## BaCa2RuFe2O9 in P3m1
SevenNet-0 (machine-learned potential) results
remark: doubtful: the cell and its end members may not have kept one structure
ΔH_mix relative to Ba3RuFe2O9 (P-3m1) and Ca3RuFe2O9 (P-3m1): 3.468 meV per atom